With r2SCAN, we obtain for Al2CS (space group I-42d, no. 122) a second-order elastic constant C11 of 187 GPa, a second-order elastic constant C12 of 85.4 GPa, a second-order elastic constant C13 of 91.4 GPa, a second-order elastic constant C33 of 182 GPa, a second-order elastic constant C44 of 104 GPa and a second-order elastic constant C66 of 93.6 GPa.
With r2SCAN, we obtain for BaSnTeO6 (space group P312) a second-order elastic constant C11 of 204 GPa, a second-order elastic constant C12 of 100 GPa, a second-order elastic constant C13 of 50.7 GPa, a second-order elastic constant C33 of 105 GPa, a second-order elastic constant C44 of 34.7 GPa and a second-order elastic constant C15 of -15.2 GPa.
Calculations on Sr2Zn2O2TeS (space group P3m1, no. 156) with r2SCAN yield a second-order elastic constant C11 of 109 GPa, a second-order elastic constant C12 of 48.8 GPa, a second-order elastic constant C13 of 36.0 GPa, a second-order elastic constant C33 of 82.9 GPa, a second-order elastic constant C44 of 29.3 GPa and a second-order elastic constant C14 of 3.0 GPa.
With r2SCAN+rVV10 and r2SCAN, we obtain for Ag2SiTe3 (space group Cmc2_1, no. 36) a second-order elastic constant C44 of 11.5 GPa, a second-order elastic constant C55 of 12.8 GPa and a second-order elastic constant C66 of 13.4 GPa.
Calculations on NiCr3(PO4)4 (space group Pm, no. 6) with r2SCAN+U and HSE06 yield a second-order elastic constant C11 of 163 GPa, a second-order elastic constant C12 of 31.6 GPa, a second-order elastic constant C13 of 55.4 GPa, a second-order elastic constant C22 of 195 GPa, a second-order elastic constant C23 of 23.1 GPa and a second-order elastic constant C33 of 176 GPa.
With r2SCAN, we obtain for palladium tetrafluoride (PdF4) (space group Fdd2, no. 43) a second-order elastic constant C11 of 74.4 GPa, a second-order elastic constant C12 of 51.1 GPa, a second-order elastic constant C13 of 22.0 GPa, a second-order elastic constant C22 of 96.0 GPa, a second-order elastic constant C23 of 32.4 GPa and a second-order elastic constant C33 of 35.4 GPa.
With r2SCAN, we obtain for ordered Mg0.5Cd0.5O (space group I-42d, no. 122) a second-order elastic constant C11 of 142 GPa, a second-order elastic constant C12 of 108 GPa, a second-order elastic constant C13 of 106 GPa, a second-order elastic constant C33 of 124 GPa, a second-order elastic constant C44 of 54.3 GPa and a second-order elastic constant C66 of 50.4 GPa.
Calculations on SrAg2SnSe2S2 (space group C2, no. 5) with r2SCAN+rVV10 and r2SCAN yield a second-order elastic constant C44 of 15.0 GPa, a second-order elastic constant C55 of 8.7 GPa, a second-order elastic constant C66 of 17.1 GPa, a second-order elastic constant C15 of 1.2 GPa, a second-order elastic constant C25 of -3.1 GPa and a second-order elastic constant C35 of 1.1 GPa.
With r2SCAN+rVV10 and r2SCAN, we obtain for ordered MgSn0.5Si0.5As2 (space group I-4, no. 82) a second-order elastic constant C16 of -0.8 GPa.
With r2SCAN, we obtain for yttrium calcium oxyborate (Ca4YO(BO3)3) (space group Cm, no. 8) a second-order elastic constant C46 of 5.5 GPa.
With r2SCAN, we obtain for MgBeS2 (space group Cm, no. 8) a second-order elastic constant C11 of 137 GPa, a second-order elastic constant C12 of 32.9 GPa, a second-order elastic constant C13 of 57.0 GPa, a second-order elastic constant C22 of 129 GPa, a second-order elastic constant C23 of 50.8 GPa and a second-order elastic constant C33 of 132 GPa.
Calculations on RbVP2S7 (space group C2, no. 5) with r2SCAN+rVV10 and HSE06 yield a second-order elastic constant C46 of -0.9 GPa.
With r2SCAN+rVV10 and r2SCAN, we obtain for beta-K2Hg3Ge2S8 a second-order elastic constant C11 of 43.6 GPa, a second-order elastic constant C12 of 20.0 GPa, a second-order elastic constant C13 of 18.0 GPa, a second-order elastic constant C22 of 30.4 GPa, a second-order elastic constant C23 of 16.1 GPa and a second-order elastic constant C33 of 53.2 GPa.
Calculations on CAS2 (CaAl2Si2O8) (space group P2_1, no. 4) with r2SCAN yield a second-order elastic constant C46 of 3.8 GPa.
With r2SCAN+rVV10 and r2SCAN, we obtain for Ba2BiInS5 (space group Cmc2_1, no. 36) a second-order elastic constant C11 of 95.0 GPa, a second-order elastic constant C12 of 29.5 GPa, a second-order elastic constant C13 of 38.5 GPa, a second-order elastic constant C22 of 62.9 GPa, a second-order elastic constant C23 of 33.6 GPa and a second-order elastic constant C33 of 61.4 GPa.
With r2SCAN+rVV10 and r2SCAN, we obtain for ZnInAlSe4 (space group I-4) a second-order elastic constant C16 of 0.6 GPa.